Computed values

Mn₂SiS₄ (space group Pnma)
functional: GGA-PBEsol
density: 3.45 g/cm³
energy relative to competing phases: 94 meV per atom
lab value: Mn2SiS4 (phase not stated): density = 3.157 g/cm³ (single crystal, orthorhombic, X-ray density)

Sr₂MnAs₂ (space group Cmc2₁)
functional: r2SCAN+rVV10
density: 4.59 g/cm³
energy relative to competing phases: 30 meV per atom
cohesive energy of the solid: 3.85 eV per atom

Ag₃Ge₅P₆ (space group I4̄3m)
functional: r2SCAN+rVV10
density: 5.29 g/cm³
energy relative to competing phases: -16 meV per atom
cohesive energy of the solid: 3.70 eV per atom

ScPdP (space group Pnma)
functional: r²SCAN
density: 6.40 g/cm³
energy relative to competing phases: -58 meV per atom
cohesive energy of the solid: 5.17 eV per atom
N(EF): 0.03 per eV per atom

Cu₂ZrTe₃ (space group C2/m)
functional: r²SCAN
density: 6.54 g/cm³
energy relative to competing phases: -38 meV per atom
cohesive energy of the solid: 3.99 eV per atom

MoAs₂O₇ (space group P2₁/c)
functional: r2SCAN+U+rVV10
density: 4.27 g/cm³
energy relative to competing phases: 30 meV per atom

NiCu₆ (space group R3̄m)
functional: r²SCAN
density: 9.24 g/cm³
energy relative to competing phases: 50 meV per atom
cohesive energy of the solid: 3.95 eV per atom
N(EF): 0.36 per eV per atom

Ti4In2ON (space group P-3m1)
functional: r²SCAN
density: 6.56 g/cm³
energy relative to competing phases: 58 meV per atom
cohesive energy of the solid: 5.21 eV per atom
N(EF): 0.63 per eV per atom

BaCd₂O₃ (space group Pmmn)
functional: r²SCAN
density: 7.07 g/cm³
energy relative to competing phases: 18 meV per atom
cohesive energy of the solid: 3.89 eV per atom

MnCr₈Hf₇F₄₈ (space group P1̄)
functional: r2SCAN+U
density: 4.48 g/cm³
energy relative to competing phases: 50 meV per atom
N(EF): 0.30 per eV per atom

WO(SO₄)₂ (space group P2₁/c)
functional: r2SCAN+rVV10
density: 4.04 g/cm³
energy relative to competing phases: -41 meV per atom
cohesive energy of the solid: 4.94 eV per atom

LuCo₂ (space group P6₃/mmc)
functional: r²SCAN
density: 10.97 g/cm³
energy relative to competing phases: -17 meV per atom
cohesive energy of the solid: 4.79 eV per atom
N(EF): 0.72 per eV per atom

CaRh2Ge2 (space group I4/mmm)
functional: r²SCAN
density: 7.27 g/cm³
energy relative to competing phases: -108 meV per atom
cohesive energy of the solid: 5.01 eV per atom
N(EF): 0.28 per eV per atom

ZnMnO(PO4) (space group C2/c)
functional: r2SCAN+U
density: 4.25 g/cm³
energy relative to competing phases: 25 meV per atom

NiV₂O₆ (nickel(II) metavanadate) (space group P4₂/mnm)
functional: r2SCAN+U+rVV10
density: 4.88 g/cm³
energy relative to competing phases: 81 meV per atom

Sc₄Tc₆Si₈C (space group P1), spin polarization neglected
functional: r²SCAN
density: 6.12 g/cm³
cohesive energy of the solid: 5.89 eV per atom
N(EF): 0.261 per eV per atom

MgZnS₂ (space group P4̄m2)
functional: r2SCAN+rVV10
density: 3.06 g/cm³
energy relative to competing phases: 46 meV per atom
cohesive energy of the solid: 3.70 eV per atom

Sr₃Ir₂O₇ (space group P2/c)
functional: r²SCAN
density: 7.94 g/cm³
energy relative to competing phases: 31 meV per atom
cohesive energy of the solid: 5.32 eV per atom

novgorodovaite (Ca₂(C₂O₄)Cl₂·2H₂O)
functional: r²SCAN
density: 2.43 g/cm³
energy relative to competing phases: 2 meV per atom
cohesive energy of the solid: 4.83 eV per atom

Ca₃Au₂Cd₃ (space group P6̄2m)
functional: r²SCAN
density: 7.02 g/cm³
energy relative to competing phases: 33 meV per atom
cohesive energy of the solid: 2.61 eV per atom
N(EF): 0.57 per eV per atom

Ba₄OF₆ (space group P4₂/nmc)
functional: r²SCAN
density: 4.76 g/cm³
energy relative to competing phases: 25 meV per atom
cohesive energy of the solid: 5.38 eV per atom

SrMg₂Rh (space group Cmcm)
functional: r²SCAN
density: 4.06 g/cm³
energy relative to competing phases: -3 meV per atom
cohesive energy of the solid: 2.99 eV per atom
N(EF): 0.48 per eV per atom

PtGaSn (space group P4/nmm)
functional: r2SCAN+rVV10
density: 10.77 g/cm³
energy relative to competing phases: 21 meV per atom
cohesive energy of the solid: 4.72 eV per atom
N(EF): 0.29 per eV per atom

β-Mn-type Pd₃Ag₂S
functional: r²SCAN
density: 9.75 g/cm³
energy relative to competing phases: -20 meV per atom
cohesive energy of the solid: 3.73 eV per atom
N(EF): 0.39 per eV per atom
lab value: density = 9.9 g/cm³ (coldwellite, calculated from X-ray cell)

Ho₂NiIn (space group P4/mmm)
functional: r²SCAN
density: 9.45 g/cm³
energy relative to competing phases: 42 meV per atom
N(EF): 0.50 per eV per atom

Sr₂SiS₄ (space group P2₁/m)
functional: r²SCAN
density: 3.19 g/cm³
energy relative to competing phases: -60 meV per atom
cohesive energy of the solid: 4.68 eV per atom
lab value: density = 3.18 g/cm³ (monoclinic, direct density measurement)

Rh₃BSb (space group P6₃/m)
functional: r²SCAN
density: 10.22 g/cm³
energy relative to competing phases: 11 meV per atom
cohesive energy of the solid: 5.41 eV per atom
N(EF): 0.49 per eV per atom

Ti₂Ta₂NbC₅ (space group R3m)
functional: r²SCAN
density: 9.41 g/cm³
cohesive energy of the solid: 7.77 eV per atom
N(EF): 0.29 per eV per atom

Ag3AsTe2S2 (space group C2)
functional: r2SCAN+rVV10
density: 5.99 g/cm³
energy relative to competing phases: 70 meV per atom
cohesive energy of the solid: 3.00 eV per atom

Ti3CrCo2 (space group Cmmm)
functional: r2SCAN+rVV10
density: 6.47 g/cm³
energy relative to competing phases: 50 meV per atom
cohesive energy of the solid: 4.97 eV per atom
N(EF): 0.76 per eV per atom

NdB (space group R3̄m)
functional: r2SCAN+D4
density: 6.78 g/cm³
energy relative to competing phases: 110 meV per atom
N(EF): 0.53 per eV per atom

ScNi₄Sn (space group F4̄3m)
functional: r²SCAN
density: 8.28 g/cm³
energy relative to competing phases: -19 meV per atom
cohesive energy of the solid: 4.70 eV per atom
N(EF): 0.72 per eV per atom